Relaxed structures from a DFT study of interstitial Ga near the interface of amorphous Al2O3 on amorphous InGaZn4O7

They can include metastable forms and reference structures, such as a clean host or a free molecule. Learned potentials proposed many of the starting structures, and made any amorphous part.

A periodic cell (Al52Ga12In11O155Zn44, charge +2, net moment 1 μB), relaxed in r2SCAN:
274
Lattice="11 0 0 0 11 0 0 0 25.5228" pbc="T T T"
Al 3.632 1.363 0.043
Zn 3.588 4.4 0.067
Zn 0.567 1.346 0.205
O 5.518 3.861 0.16
O 8.586 7.776 0.192
Zn 2.278 6.954 0.341
Al 10.688 4.593 0.36
Zn 5.107 8.65 0.39
Ga 6.655 0.505 0.524
Zn 10.535 7.906 0.469
O 7.019 9.737 0.595
In 7.582 5.832 0.665
O 3.22 8.845 0.785
Zn 8.627 2.302 1.429
O 2.992 5.614 1.443
O 6.014 7.211 1.444
O 3.974 1.833 1.715
O 10.427 1.544 1.826
O 7.757 3.984 2.036
O 6.892 1.35 2.136
O 10.847 4.468 2.149
O 0.867 7.603 2.112
In 7.742 8.454 2.142
In 5.714 3.176 2.255
Zn 4.464 6.527 2.388
Zn 1.351 5.694 2.571
O 8.688 6.588 2.565
Zn 2.378 8.873 2.601
Zn 10.665 10.879 2.767
O 9.532 9.331 3.014
O 1.673 10.664 3.008
Ga 3.076 0.931 3.059
Zn 0.329 2.761 3.166
O 4.834 4.841 3.277
Zn 10.471 7.643 3.521
In 8.931 4.794 3.618
O 3.796 7.912 3.645
O 6.963 9.588 3.692
O 2.149 2.38 3.82
Zn 6.32 0.631 3.875
O 4.394 10.945 3.895
O 5.511 2.493 4.359
Zn 5.274 8.97 4.447
O 1.911 5.45 4.453
In 3.399 3.826 4.643
O 10.167 3.338 4.696
Zn 5.77 5.676 4.737
Ga 8.651 9.993 4.661
O 10.296 0.14 4.798
O 0.916 8.405 4.873
Zn 2.567 7.273 5.043
Zn 1.105 10.363 4.993
O 9.894 6.349 5.058
O 7.566 4.966 5.274
O 7.689 0.447 5.383
O 6.342 7.32 5.495
In 0.319 4.813 5.741
Zn 4.282 0.412 5.773
Zn 9.422 1.576 5.89
Ga 8.116 6.815 5.917
O 4.654 4.649 6.043
O 8.844 8.667 5.977
In 6.446 3.212 6.143
O 2.397 0.138 6.218
O 5.188 9.684 6.324
O 1.762 3.519 6.625
In 10.753 8.031 6.591
O 3.205 7.68 6.834
O 5.377 1.442 7.038
Zn 1.456 1.607 6.959
Zn 5.187 7.876 7.029
Zn 6.694 10.826 6.956
O 8.201 2.486 7.156
O 0.429 6.167 7.42
Zn 2.784 9.557 7.442
O 10.671 1.365 7.609
O 8.492 6.766 7.818
O 0.863 9.212 7.837
Zn 4.579 5.006 7.928
O 6.148 3.956 8.216
Zn 2.148 6.789 8.19
Zn 4.197 1.225 8.539
Zn 9.679 2.805 8.538
Ga 1.908 3.81 8.479
O 5.566 6.73 8.567
Zn 0.039 10.754 8.628
Zn 6.953 2.273 8.74
Zn 7.181 5.501 8.809
O 7.073 10.247 8.781
O 2.526 2.107 8.889
Zn 10.155 5.684 8.909
O 3.787 10.325 8.949
O 3.006 5.154 8.966
In 8.082 8.419 9.077
O 0.303 3.93 9.366
O 8.701 4.443 9.403
O 9.52 9.88 9.667
O 2.577 7.591 9.936
O 5.628 1.409 9.969
O 8.492 1.927 10.072
Zn 4.538 7.234 10.06
Zn 5.537 10.33 10.077
O 10.581 6.961 10.316
O 1.083 10.961 10.327
Ga 8.314 0.114 10.448
In 2.765 9.642 10.706
O 7.447 7.295 10.762
In 2.15 1.683 10.935
Ga 8.409 3.602 11.092
Ga 1.208 7.136 11.096
O 4.737 8.793 11.129
Zn 0.313 4.35 11.298
Zn 10.699 9.783 11.267
Ga 5.398 2.466 11.422
O 6.604 3.878 11.435
O 7.047 10.247 11.524
O 3.691 3.137 11.57
Zn 9.122 6.929 11.714
O 3.517 0.301 11.805
O 9.542 4.895 11.886
O 9.528 0.229 12.047
Zn 3.447 4.944 12.041
O 1.247 8.748 11.987
O 0.655 2.582 12.081
Zn 6.352 8.329 12.054
O 1.607 5.649 12.167
O 4.924 6.113 12.527
O 9.477 8.639 12.652
Ga 10.178 1.718 12.845
Zn 6.678 5.291 12.771
O 8.594 2.687 12.969
Zn 8.26 10.054 13.077
O 5.662 1.619 13.196
Al 4.113 0.493 13.42
Zn 0.111 8.679 13.639
O 8.083 6.257 13.709
Zn 9.683 5.176 13.826
Ga 7.186 2.436 14.111
Zn 4.391 3.151 14.14
Al 1.591 5.803 14.117
O 2.807 7.385 14.092
O 3.167 1.66 14.243
Zn 1.51 2.622 14.169
O 3.032 4.621 14.211
Ga 4.531 6.759 14.219
O 0.097 6.855 14.244
O 6.059 8.014 14.269
O 0.011 1.332 14.387
O 6.292 4.072 14.383
O 0.28 4.27 14.353
O 4.182 9.961 14.366
O 7.208 10.414 14.644
O 1.239 9.759 14.784
Al 2.781 8.946 14.954
Al 7.629 7.301 15.071
Al 5.705 9.691 15.307
Al 0.325 0.096 15.54
O 7.798 1.829 15.762
O 4.471 5.869 15.928
O 9.101 7.888 15.919
Al 8.065 0.122 15.995
O 1.48 5.772 16.049
Al 10.891 6.888 16.016
O 9.686 10.47 15.954
Al 6.062 4.694 16.107
O 1.875 3.203 16.151
O 4.707 3.325 16.207
Al 0.31 4.24 16.179
Al 3.136 4.443 16.15
O 6.973 6.278 16.332
O 9.942 5.473 16.475
O 5.321 0.156 16.555
O 3.179 8.382 16.593
O 6.387 8.874 16.743
O 0.928 0.532 17.038
O 7.462 4.018 17.047
Al 9.775 9.077 17.029
Al 4.757 1.773 17.134
O 0.351 8.274 17.07
O 10.679 3.038 17.256
Al 1.459 2.1 17.511
Al 8.52 5.347 17.547
Al 3.608 6.605 17.521
Al 7.747 2.332 17.567
O 7.68 0.109 17.745
O 3.223 1.556 17.911
O 3.201 4.854 17.893
Al 6.514 7.513 17.929
Al 1.917 8.7 17.877
Al 6.053 10.285 18.04
O 6.081 2.301 18.261
O 5.113 6.583 18.472
O 7.843 6.607 18.63
O 2.461 7.258 18.665
O 9.46 9.492 18.699
O 8.988 1.944 18.804
O 2.221 10.085 18.859
Al 10.374 3.178 19.036
O 1.324 2.968 19.07
O 9.247 4.593 19.057
O 6.034 8.861 19.137
Al 9.025 0.217 19.273
Al 3.287 0.432 19.267
O 5.054 0.15 19.353
Al 2.6 4.241 19.479
Al 5.741 3.126 19.779
O 3.976 3.148 20.1
O 6.511 4.698 20.052
O 1.188 5.335 20.059
Al 5.259 5.944 20.142
O 0.737 8.455 20.131
Al 10.007 8.528 20.082
Al 8.286 5.609 20.174
O 10.68 0.303 20.27
Al 2.035 7 20.368
O 9.421 6.988 20.491
Al 1.19 10.181 20.455
O 7.784 10.956 20.542
O 3.616 5.608 20.636
Al 5.049 8.672 20.618
O 2.439 0.461 20.824
Al 6.106 0.39 20.91
O 10.553 3.065 20.901
O 3.318 8.366 20.998
O 5.897 2.104 21.19
O 5.883 7.192 21.222
Al 0.634 4.366 21.407
O 9.482 9.216 21.627
Al 10.764 1.485 21.682
O 5.322 10.011 21.686
Al 4.206 2.678 21.876
O 8.404 5.553 22.03
O 2.253 3.768 22.059
O 1.855 6.656 22.152
Al 9.044 7.313 22.206
Al 8.425 10.542 22.23
O 0.938 10.101 22.378
O 9.254 1.18 22.533
Al 3.315 5.365 22.537
Al 2.351 0.35 22.619
O 3.963 1.175 22.793
O 4.737 4.124 22.816
Al 2.99 8.098 22.775
O 1.072 1.66 22.947
O 6.855 0.353 22.986
O 10.834 4.807 22.953
O 7.658 7.929 23.047
Al 5.993 7.24 23.127
O 4.226 6.86 23.178
Al 8.992 4.582 23.344
O 10.457 7.522 23.274
O 7.572 3.402 23.4
Al 10.628 9.335 23.418
Al 5.079 10.583 23.412
O 3.264 9.864 23.498
Al 7.911 1.688 23.568
Al 0.827 6.371 23.665
Al 1.65 3.299 23.798
O 8.977 9.979 23.895
Al 6.057 4.225 24.011
O 2.297 5.118 24.103
O 5.772 8.892 24.105
O 6.533 5.891 24.239
O 1.939 7.889 24.233
Al 7.729 8.908 24.574
O 3.027 2.759 24.776
Al 2.129 9.584 25.031
O 5.063 0.424 25.092
O 0.404 3.178 25.125
O 9.094 4.758 25.118
O 0.304 9.553 25.123
O 8.022 1.484 25.287
O 0.355 6.158 25.435
O 2.185 0.338 25.489

A periodic cell (Al52Ga12In11O155Zn44, charge +1), relaxed in r2SCAN:
274
Lattice="11 0 0 0 11 0 0 0 25.5228" pbc="T T T"
Al 3.614 1.37 0.038
Zn 3.559 4.402 0.069
Zn 0.54 1.345 0.187
O 5.508 3.903 0.184
O 8.558 7.769 0.182
Al 10.669 4.595 0.368
Zn 2.243 6.972 0.38
Zn 5.082 8.658 0.395
Ga 6.639 0.514 0.521
Zn 10.507 7.92 0.475
O 6.997 9.745 0.586
In 7.555 5.83 0.677
O 3.202 8.86 0.796
Zn 8.605 2.327 1.425
O 5.995 7.213 1.438
O 2.975 5.61 1.452
O 3.938 1.892 1.697
O 10.41 1.574 1.816
O 6.863 1.382 2.124
O 7.744 3.995 2.068
O 0.864 7.61 2.102
In 7.733 8.456 2.121
O 10.832 4.481 2.159
In 5.689 3.203 2.272
Zn 4.451 6.524 2.385
Zn 1.339 5.705 2.587
O 8.67 6.602 2.57
Zn 2.361 8.894 2.619
Zn 10.685 10.892 2.721
O 9.539 9.356 2.926
Ga 3.039 0.963 3.03
O 1.654 10.684 3.002
Zn 0.314 2.771 3.168
O 4.846 4.874 3.315
Zn 10.471 7.682 3.528
In 8.931 4.816 3.636
O 3.779 7.913 3.622
O 6.95 9.622 3.629
Zn 6.292 0.638 3.845
O 2.139 2.42 3.807
O 4.38 10.984 3.806
O 5.465 2.512 4.376
O 1.937 5.465 4.448
Zn 5.263 8.97 4.387
Ga 8.65 10.038 4.57
O 10.283 0.179 4.736
O 10.177 3.357 4.712
In 3.41 3.838 4.66
Zn 5.733 5.744 4.808
O 0.918 8.391 4.852
O 9.945 6.313 5.021
Zn 1.049 10.345 5.037
Zn 2.592 7.295 5.07
O 7.676 0.463 5.329
O 7.556 5.013 5.278
O 6.356 7.397 5.477
Zn 4.273 0.507 5.691
In 0.36 4.825 5.738
O 8.916 8.662 5.766
Zn 9.418 1.586 5.863
Ga 8.124 6.883 5.861
O 2.407 0.185 6.142
O 4.641 4.663 6.081
In 6.432 3.248 6.16
O 5.089 9.764 6.165
O 1.817 3.544 6.604
In 10.74 7.967 6.589
O 3.247 7.711 6.832
Zn 1.492 1.62 6.938
Zn 6.661 10.803 6.871
O 5.386 1.459 7.018
O 8.183 2.459 7.127
Zn 5.297 8.13 7.13
O 0.564 6.157 7.413
Zn 2.77 9.582 7.386
O 10.689 1.448 7.541
O 0.79 9.371 7.62
O 8.744 6.909 7.686
Zn 4.666 5.107 7.965
O 6.232 4.025 8.22
Zn 2.307 6.802 8.232
O 5.644 6.765 8.399
O 6.785 9.708 8.437
Zn 4.216 1.165 8.534
Zn 9.702 2.858 8.471
Ga 1.955 3.784 8.462
Zn 0.06 10.84 8.6
Zn 6.955 2.291 8.712
Zn 7.307 5.649 8.716
O 2.529 2.066 8.836
Zn 10.268 5.756 8.928
O 3.807 10.287 8.884
O 3.078 5.078 9.059
In 8.3 8.483 9.108
O 8.789 4.504 9.221
O 0.36 3.949 9.343
O 9.49 10.115 9.621
O 5.67 1.406 9.905
O 2.412 7.579 9.94
Zn 5.692 10.276 10.032
O 8.558 2.065 10.064
Zn 5.523 7.265 10.247
O 10.45 7.08 10.323
O 1.122 10.923 10.252
O 7.552 7.056 10.402
In 2.82 9.545 10.632
Ga 8.511 0.343 10.689
In 2.17 1.631 10.924
Ga 8.357 3.775 10.909
Zn 3.425 5.074 11.109
Ga 1.093 7.162 11.132
O 4.809 8.873 11.121
Zn 0.335 4.251 11.29
Zn 10.719 9.809 11.273
Ga 5.408 2.472 11.378
O 7.139 10.416 11.365
O 3.684 3.147 11.46
O 6.633 3.86 11.496
O 4.877 6.155 11.674
O 3.464 0.235 11.796
O 9.564 4.82 11.809
Zn 8.973 6.878 11.807
O 1.232 8.779 12.006
O 9.667 0.256 12.127
O 0.71 2.53 12.132
O 1.573 5.593 12.087
O 9.437 8.632 12.63
Zn 5.003 8.019 12.809
Zn 6.288 5.295 12.902
Ga 10.219 1.731 12.973
Zn 7.876 9.702 13.005
O 5.657 1.565 13.084
O 8.665 2.702 13.239
Al 4.151 0.495 13.359
O 8.035 6.103 13.617
Zn 0.099 8.691 13.641
Zn 9.297 4.614 13.764
O 3.203 7.542 13.872
Al 1.363 5.531 13.993
Zn 4.415 3.18 14.112
O 6.567 8.469 14.104
O 3.243 1.667 14.221
Ga 7.181 2.148 14.208
Zn 1.557 2.515 14.207
Ga 4.31 6.078 14.218
O 0.213 6.873 14.21
O 0.14 4.16 14.328
O 2.951 4.625 14.273
O 4.314 9.992 14.346
O 0.084 1.261 14.474
O 6.327 3.834 14.48
O 7.253 10.903 14.616
O 1.336 9.702 14.818
Al 7.657 7.252 14.933
Al 2.92 8.909 14.941
Al 5.886 9.855 15.253
Al 0.386 10.994 15.594
O 7.994 1.947 15.943
Al 10.873 6.821 15.95
O 9.112 7.806 15.861
O 1.389 5.649 16.034
O 9.723 10.384 15.966
Al 8.213 0.235 16.073
Al 5.996 4.688 16.109
O 4.323 5.752 16.117
O 1.8 3.119 16.166
Al 0.226 4.17 16.177
O 6.835 6.35 16.22
O 4.621 3.3 16.257
Al 3.037 4.379 16.264
O 9.88 5.417 16.437
O 5.332 0.209 16.574
O 3.145 8.31 16.592
O 6.413 8.95 16.705
Al 9.736 8.979 17.025
O 0.881 0.486 17.12
O 0.316 8.188 17.073
Al 4.726 1.779 17.176
O 7.358 4.114 17.155
O 10.639 3.018 17.328
Al 1.401 2.064 17.575
Al 7.736 2.44 17.649
Al 8.525 5.358 17.566
Al 3.554 6.532 17.591
O 7.708 0.072 17.788
Al 6.456 7.498 17.822
Al 1.888 8.658 17.836
O 3.185 1.537 17.952
O 3.073 4.794 18.006
Al 6.058 10.28 18.012
O 6.062 2.302 18.309
O 5.081 6.569 18.496
O 7.803 6.627 18.576
O 2.408 7.242 18.693
O 9.461 9.465 18.697
O 8.937 1.961 18.896
O 2.199 10.022 18.868
Al 10.336 3.176 19.099
O 9.218 4.61 19.087
O 5.976 8.842 19.09
O 1.269 2.914 19.154
Al 8.989 0.199 19.265
Al 3.263 0.373 19.264
O 5.037 0.135 19.35
Al 2.537 4.192 19.582
Al 5.716 3.133 19.812
O 6.481 4.708 20.093
O 1.125 5.331 20.105
Al 9.976 8.53 20.095
O 3.958 3.129 20.166
Al 8.221 5.63 20.173
Al 5.219 5.949 20.156
O 0.698 8.429 20.196
O 10.66 0.291 20.282
Al 1.983 6.997 20.389
O 9.337 7.011 20.491
Al 1.167 10.156 20.459
Al 5.023 8.672 20.593
O 7.765 10.925 20.558
O 3.584 5.594 20.673
O 2.428 0.42 20.827
Al 6.084 0.37 20.875
O 10.488 3.074 20.963
O 3.299 8.357 21.014
O 5.905 2.085 21.21
O 5.856 7.199 21.228
Al 0.562 4.382 21.452
Al 10.737 1.474 21.691
O 9.473 9.218 21.652
O 5.309 10.004 21.682
Al 4.24 2.645 21.907
O 8.377 5.559 22.043
O 2.186 3.79 22.07
O 1.829 6.66 22.179
Al 9.016 7.316 22.216
Al 8.396 10.531 22.245
O 0.919 10.097 22.396
O 9.229 1.167 22.547
Al 3.28 5.359 22.55
Al 2.33 0.334 22.617
O 3.948 1.153 22.806
O 4.709 4.107 22.844
Al 2.971 8.089 22.788
O 6.836 0.336 23.024
O 1.056 1.65 22.955
O 10.787 4.829 22.996
O 7.628 7.948 23.041
Al 5.967 7.245 23.122
O 4.205 6.847 23.197
O 10.429 7.522 23.291
O 7.541 3.401 23.414
Al 8.952 4.592 23.363
Al 10.603 9.335 23.419
Al 5.065 10.577 23.41
O 3.247 9.857 23.508
Al 7.887 1.685 23.572
Al 0.803 6.379 23.689
Al 1.632 3.297 23.799
O 8.959 9.977 23.914
Al 6.035 4.237 24.025
O 2.269 5.117 24.123
O 5.742 8.887 24.11
O 6.53 5.898 24.233
O 1.92 7.888 24.256
Al 7.7 8.912 24.574
O 3.022 2.761 24.756
Al 2.11 9.587 25.037
O 5.041 0.425 25.102
O 0.392 3.182 25.131
O 9.063 4.74 25.145
O 0.285 9.563 25.131
O 8.011 1.493 25.293
O 2.167 0.344 25.499
O 0.324 6.164 25.453

A periodic cell (Al52Ga12In11O155Zn44, charge +1), relaxed in r2SCAN:
274
Lattice="11 0 0 0 11 0 0 0 25.5228" pbc="T T T"
Al 3.638 1.377 0.029
Zn 3.591 4.409 0.06
Zn 0.566 1.353 0.196
O 5.533 3.901 0.175
O 8.586 7.783 0.193
Zn 2.291 6.957 0.334
Al 10.698 4.606 0.352
Zn 5.104 8.661 0.37
Ga 6.661 0.522 0.519
Zn 10.54 7.922 0.456
O 7.025 9.753 0.59
In 7.583 5.84 0.662
O 3.221 8.855 0.787
Zn 8.62 2.331 1.435
O 2.991 5.614 1.448
O 6.007 7.217 1.43
O 3.956 1.881 1.696
O 10.417 1.56 1.817
O 6.88 1.366 2.139
O 7.748 4 2.056
O 10.845 4.486 2.14
O 0.848 7.613 2.107
In 7.727 8.46 2.133
In 5.702 3.197 2.275
Zn 4.468 6.525 2.384
Zn 1.344 5.715 2.571
O 8.679 6.601 2.58
Zn 2.358 8.878 2.601
Zn 10.636 10.892 2.755
Ga 3.032 0.948 3.011
O 9.51 9.341 2.997
O 1.636 10.671 2.989
Zn 0.3 2.788 3.158
O 4.846 4.871 3.321
Zn 10.446 7.643 3.521
O 3.764 7.893 3.631
In 8.886 4.817 3.658
O 6.924 9.566 3.69
O 2.125 2.403 3.784
O 4.361 10.971 3.817
Zn 6.281 0.614 3.854
O 5.476 2.497 4.37
O 1.901 5.453 4.45
Zn 5.232 8.932 4.45
In 3.38 3.829 4.629
Ga 8.621 9.983 4.648
O 10.138 3.354 4.69
O 10.249 0.146 4.784
Zn 5.699 5.735 4.843
O 0.902 8.374 4.86
Zn 1.048 10.332 4.987
O 9.885 6.321 5.073
Zn 2.585 7.272 5.083
O 7.514 4.992 5.304
O 7.637 0.418 5.384
O 6.307 7.361 5.607
Zn 4.212 0.481 5.693
In 0.311 4.812 5.736
Zn 9.372 1.545 5.919
O 8.86 8.636 5.912
Ga 8.078 6.83 5.971
O 4.586 4.634 6.077
O 2.35 0.146 6.154
In 6.389 3.212 6.179
O 4.966 9.708 6.221
O 1.73 3.498 6.598
In 10.738 7.978 6.589
O 3.227 7.632 6.866
Zn 6.568 10.752 6.881
O 5.332 1.419 7.012
Zn 1.412 1.567 6.952
O 8.161 2.482 7.167
Zn 5.285 8.075 7.25
O 0.452 6.134 7.436
Zn 2.795 9.544 7.378
O 10.62 1.377 7.592
O 0.828 9.247 7.744
O 8.543 6.782 7.836
Zn 4.551 5.063 7.95
O 6.103 3.954 8.229
Zn 2.175 6.765 8.216
O 6.665 9.592 8.414
Zn 4.18 1.193 8.546
Zn 9.642 2.826 8.549
Ga 1.842 3.734 8.45
O 5.514 6.69 8.607
Zn 0 10.747 8.599
O 2.453 2.027 8.829
Zn 6.955 2.312 8.781
Zn 7.124 5.531 8.888
Zn 10.107 5.702 8.939
O 3.744 10.31 8.913
O 2.964 5.022 9.065
In 8.134 8.389 9.199
O 0.242 3.915 9.325
O 8.639 4.46 9.421
O 9.404 10.02 9.619
O 5.669 1.336 9.925
O 2.567 7.521 9.939
Zn 5.613 10.245 9.978
O 8.516 1.978 10.117
O 10.502 7.038 10.301
Zn 4.645 7.091 10.28
O 1.047 10.859 10.272
Ga 8.451 0.243 10.692
In 2.803 9.552 10.675
O 7.447 7.252 10.805
In 2.105 1.556 10.91
Zn 3.281 4.836 11.15
Ga 1.159 7.102 11.084
O 4.802 8.83 11.099
Ga 8.363 3.634 11.15
Zn 10.687 9.716 11.249
Zn 0.299 4.26 11.287
Ga 5.383 2.405 11.402
O 3.634 2.986 11.424
O 7.12 10.255 11.437
O 6.565 3.838 11.471
O 3.425 0.201 11.83
Zn 9.09 6.881 11.833
O 9.572 4.846 11.879
O 4.644 5.954 11.864
O 1.269 8.711 11.96
O 0.648 2.511 12.055
O 1.573 5.565 12.067
Zn 6.363 8.347 12.113
O 9.615 0.201 12.155
O 9.551 8.644 12.643
Ga 10.2 1.727 12.935
Zn 6.419 5.303 12.853
O 8.594 2.644 13.03
O 5.623 1.558 13.128
Zn 8.236 9.951 13.18
Al 4.105 0.444 13.399
Zn 0.214 8.645 13.639
O 8.099 6.161 13.652
Zn 9.638 5.022 13.845
Ga 4.355 6.278 13.878
Al 1.589 5.746 14.045
O 2.79 7.296 14.006
Zn 4.417 3.131 14.132
O 6.773 8.559 14.058
O 3.196 1.632 14.238
Ga 7.195 2.235 14.186
Zn 1.562 2.591 14.176
O 3.102 4.65 14.211
O 0.097 6.801 14.184
O 0.308 4.207 14.323
O 4.324 9.912 14.34
O 0.091 1.292 14.424
O 6.328 3.927 14.408
O 7.305 10.973 14.619
O 1.384 9.708 14.784
Al 7.739 7.325 14.948
Al 2.936 8.827 14.906
Al 5.932 9.858 15.194
Al 0.449 0.032 15.542
O 8.038 2.02 15.909
O 9.186 7.858 15.891
O 9.772 10.444 15.942
O 1.463 5.748 16.022
O 4.433 5.799 16.038
Al 10.912 6.869 15.963
Al 8.261 0.306 16.075
O 1.902 3.193 16.148
Al 6.026 4.778 16.05
O 4.706 3.308 16.216
Al 0.342 4.232 16.162
Al 3.174 4.427 16.194
O 6.946 6.401 16.226
O 9.94 5.444 16.414
O 5.388 0.242 16.53
O 3.219 8.323 16.578
O 6.437 8.966 16.662
Al 9.813 9.052 17.021
O 0.963 0.536 17.055
O 7.377 4.173 17.108
O 0.388 8.247 17.054
Al 4.794 1.805 17.158
O 10.725 3.061 17.283
Al 1.48 2.112 17.527
Al 8.542 5.422 17.512
Al 3.626 6.575 17.519
Al 7.787 2.529 17.622
O 7.755 0.078 17.767
Al 6.51 7.537 17.809
Al 1.964 8.681 17.821
O 3.249 1.572 17.928
O 3.164 4.831 17.949
Al 6.097 10.304 17.965
O 6.128 2.332 18.297
O 5.135 6.61 18.47
O 7.853 6.668 18.578
O 2.479 7.258 18.666
O 9.521 9.501 18.693
O 9.001 1.987 18.834
O 2.239 10.057 18.842
Al 10.399 3.209 19.049
O 9.25 4.628 19.028
O 1.333 2.946 19.116
O 6.035 8.881 19.067
Al 9.031 0.233 19.246
Al 3.304 0.408 19.239
O 5.078 0.161 19.312
Al 2.601 4.23 19.518
Al 5.759 3.16 19.797
O 4 3.159 20.137
O 6.528 4.733 20.07
O 1.187 5.348 20.072
Al 8.277 5.647 20.14
Al 5.269 5.98 20.124
Al 10.027 8.548 20.084
O 0.752 8.452 20.175
O 10.701 0.318 20.269
Al 2.046 7.014 20.36
Al 1.209 10.181 20.437
O 9.405 7.018 20.478
O 7.81 10.969 20.544
Al 5.074 8.698 20.57
O 3.637 5.62 20.65
O 2.473 0.442 20.808
Al 6.12 0.397 20.832
O 10.539 3.097 20.92
O 3.349 8.38 20.994
O 5.931 2.104 21.192
O 5.903 7.227 21.209
Al 0.627 4.392 21.418
O 9.503 9.235 21.637
Al 10.771 1.503 21.67
O 5.354 10.036 21.657
Al 4.256 2.671 21.884
O 8.42 5.569 22.018
O 2.243 3.799 22.061
O 1.874 6.672 22.154
Al 9.055 7.325 22.199
Al 8.433 10.558 22.232
O 0.959 10.112 22.379
O 9.27 1.194 22.542
Al 3.327 5.376 22.529
Al 2.366 0.353 22.599
O 3.979 1.177 22.794
O 4.748 4.123 22.83
Al 3.012 8.109 22.765
O 1.091 1.671 22.931
O 6.878 0.353 23.025
O 10.838 4.831 22.968
O 7.673 7.944 23.045
Al 6.008 7.258 23.107
O 4.245 6.867 23.179
Al 8.994 4.602 23.339
O 10.468 7.534 23.271
O 7.579 3.415 23.406
Al 10.638 9.349 23.4
Al 5.106 10.604 23.39
O 3.285 9.875 23.494
Al 7.925 1.7 23.574
Al 0.841 6.39 23.661
Al 1.661 3.311 23.786
O 8.994 9.99 23.901
Al 6.067 4.244 24.016
O 2.312 5.135 24.109
O 5.784 8.905 24.095
O 6.553 5.907 24.228
O 1.958 7.901 24.23
Al 7.737 8.924 24.569
O 3.042 2.771 24.755
Al 2.14 9.595 25.021
O 5.069 0.437 25.092
O 0.418 3.187 25.12
O 9.098 4.765 25.122
O 0.316 9.565 25.114
O 8.03 1.509 25.298
O 0.364 6.172 25.43
O 2.193 0.35 25.497
